## MnGaGe (space group P4/nmm, no. 129), point defect Sn_Ga, 1 out of 8
HISS results
remark: doubtful
total magnetic moment per cell: 32.96 Bohr magnetons

## Ba4TaRu3O12 (space group R-3m, no. 166), point defect Vac_Ba⁰ (site 1 of 2), 40-atom supercell
DFT-HSE06 results
total magnetic moment per cell: 8 Bohr magnetons
largest single-site spin moment (m_max): 1.482 Bohr magnetons

## Ti3Si5C8 (space group P3m1, no. 156), point defect P_Si (site 1 of 5), dopant: P, 20%
AM05 results
remark: doubtful
total magnetic moment per cell: 0.161 Bohr magnetons
largest single-site spin moment (m_max): 0.062 Bohr magnetons

## YScO3 (space group Pnma), Cd substituting for Sc, 1 in 8
r2SCAN+D3(BJ)-ATM results
total magnetic moment per cell: 1 Bohr magnetons
largest single-site spin moment (m_max): 0.165 Bohr magnetons

## BaTa6O16 (space group Amm2, no. 38), point defect Ru_Ta (site 4 of 4), dopant: Ru, 8.33%
r2SCAN+D3(BJ) results
total magnetic moment per cell: 3 Bohr magnetons
largest single-site spin moment (m_max): 1.635 Bohr magnetons

## Ca3Al2P4 (space group C2/c, no. 15), point defect Pb_Al, 1 out of 8
N12 results
total magnetic moment per cell: 0.978 Bohr magnetons
largest single-site spin moment (m_max): 0.112 Bohr magnetons

## ordered KTe0.5Se1.5 (space group P21/c, no. 14), point defect As_Se (site 3 of 3), 1 out of 12
DFT-r2SCAN results
remark: doubtful
total magnetic moment per cell: 0.500 Bohr magnetons
largest single-site spin moment (m_max): 0.135 Bohr magnetons

## ordered AlTe0.5Se0.5 (space group P3m1, no. 156), point defect Cd_Al (site 2 of 4), 1 out of 16
DFT (LDA) results
remark: doubtful: the moment doesn't fit the electron count, so bands are partly filled on this k-mesh
total magnetic moment per cell: 0.520 Bohr magnetons
largest single-site spin moment (m_max): 0.037 Bohr magnetons

## Mn2Sb2O7 (space group Fd-3m), S substituting for O (4-fold site), 1 in 28
DFT-r2SCAN results
remark: not the ground state
total magnetic moment per cell: 39.98 Bohr magnetons
largest single-site spin moment (m_max): 4.437 Bohr magnetons

## ScNiNO (space group Pmmm, no. 47), point defect O_i⁰, 32-atom supercell
DFT-r2SCAN results
total magnetic moment per cell: 0.000 Bohr magnetons
largest single-site spin moment (m_max): 1.524 Bohr magnetons

## Cs5Nb2S4Br9 (space group Immm, no. 71), point defect Vac_Br⁰ (site 3 of 3), 40-atom supercell
DFT-r2SCAN results
total magnetic moment per cell: 1 Bohr magnetons
largest single-site spin moment (m_max): 0.725 Bohr magnetons

## Zr3GeO8 (space group I-42m, no. 121), point defect Mg_Zr (8-fold site), 1 out of 6
DFT-r2SCAN results
total magnetic moment per cell: 2 Bohr magnetons
largest single-site spin moment (m_max): 0.189 Bohr magnetons

## ordered In0.8Al0.2P0.6As0.4 (space group Imm2, no. 44), point defect Vac_P⁰ (next to 2 Al and 2 In), 30-atom supercell
HISS results
remark: doubtful
total magnetic moment per cell: 0.500 Bohr magnetons
largest single-site spin moment (m_max): 0.048 Bohr magnetons

## ordered chalcopyrite zinc tin diphosphide, point defect Ta_Zn, 1 out of 8
HISS results
remark: doubtful
total magnetic moment per cell: 1 Bohr magnetons
largest single-site spin moment (m_max): 0.512 Bohr magnetons

## YAlO3 (space group Pnma), Ba substituting for Y, 1 in 8
TASK results
total magnetic moment per cell: 0.997 Bohr magnetons
largest single-site spin moment (m_max): 0.177 Bohr magnetons

## ordered Ca2NCl0.5I0.5 (space group R-3m, no. 166), point defect C_N, 1 out of 8
r2SCAN+D3(BJ) results
total magnetic moment per cell: 1 Bohr magnetons
largest single-site spin moment (m_max): 0.667 Bohr magnetons

## InGa3Al2N6 (space group P31m, no. 157), point defect C_N (next to 1 Al and 3 Ga), 1 out of 18
PBEsol+D3 results
remark: doubtful: the moment doesn't fit the electron count, so bands are partly filled on this k-mesh
total magnetic moment per cell: 0.852 Bohr magnetons
largest single-site spin moment (m_max): 0.322 Bohr magnetons

## wurtz-stannite MgCu2SiS4, point defect Lu_Mg, 1 out of 4
DFT-r2SCAN results
total magnetic moment per cell: 0.996 Bohr magnetons
largest single-site spin moment (m_max): 0.254 Bohr magnetons

## wurtzite beryllium monoxide, point defect P_O, dopant: P, 2.78%
r2SCAN-L results
total magnetic moment per cell: 1 Bohr magnetons
largest single-site spin moment (m_max): 0.323 Bohr magnetons

## ordered In0.8Ga0.2N (space group R3m, no. 160), point defect Vac_N⁰ (site 3 of 5), 30-atom supercell
DFT-PBEsol results
remark: doubtful
total magnetic moment per cell: 0.198 Bohr magnetons
largest single-site spin moment (m_max): 0.014 Bohr magnetons

## Na2YScSe4 (space group P2/m, no. 10), point defect Vac_Sc⁰, 32-atom supercell
DFT-HSE06 results
remark: doubtful
total magnetic moment per cell: 2.999 Bohr magnetons

## antiferrodistortive strontium titanium trioxide, point defect Y_Ti, 1 out of 8
DFT-HSE06 results
remark: doubtful
total magnetic moment per cell: 0.999 Bohr magnetons

## rhombohedral double perovskite Ba2BiTaO6, point defect Nb_Bi, 1 out of 4
AM05 results
total magnetic moment per cell: 1.999 Bohr magnetons
largest single-site spin moment (m_max): 1.175 Bohr magnetons

## In2SSe2, point defect As_Se (site 1 of 2) in a sheet, 1 out of 8
LAK results
total magnetic moment per cell: 1 Bohr magnetons
largest single-site spin moment (m_max): 0.410 Bohr magnetons

## epsilon-diindium trisulfide, point defect Ru_In, 1 out of 12
PBEsol+SOC results
total magnetic moment per cell: 0.981 Bohr magnetons
largest single-site spin moment (m_max): 0.604 Bohr magnetons
maximum absolute site-resolved orbital moment m_orb: 0.043 Bohr magnetons

## magnesium metasilicate post-perovskite, point defect Pd_Mg, 1 out of 12
r2SCAN+D3(BJ) results
total magnetic moment per cell: 2 Bohr magnetons
largest single-site spin moment (m_max): 1.283 Bohr magnetons

## B1 zinc monoxide, vanadium at the zinc position, dopant: V, 12.5%
optPBE-vdW results
remark: doubtful: the moment doesn't fit the electron count, so bands are partly filled on this k-mesh
total magnetic moment per cell: 2.76 Bohr magnetons
largest single-site spin moment (m_max): 2.441 Bohr magnetons

## m-lanthanum orthovanadate, point defect In_V, dopant: In, 12.5%
DFT-PBEsol results
total magnetic moment per cell: 2 Bohr magnetons
largest single-site spin moment (m_max): 0.551 Bohr magnetons

## beta-dibarium titanate, point defect Fe_Ti, 1 out of 4
TM results
total magnetic moment per cell: 0.000 Bohr magnetons
largest single-site spin moment (m_max): 0.017 Bohr magnetons

## ordered TlOCl0.5Br0.5 (space group Pmm2, no. 25), point defect Te_Br, 1 out of 4
TASK results
total magnetic moment per cell: 0.999 Bohr magnetons
largest single-site spin moment (m_max): 0.608 Bohr magnetons

## WMo2VTe8 (space group P-6m2, no. 187), point defect H_i⁰, 36-atom supercell
r2SCAN+rVV10 results
total magnetic moment per cell: 2 Bohr magnetons
largest single-site spin moment (m_max): 0.697 Bohr magnetons

## ordered ZnSe0.75Te0.25 (space group I-42m, no. 121), point defect Zn_Te⁰, 32-atom supercell
DFT-PBEsol results
remark: doubtful: the moment doesn't fit the electron count, so bands are partly filled on this k-mesh
total magnetic moment per cell: 0.815 Bohr magnetons
largest single-site spin moment (m_max): 0.100 Bohr magnetons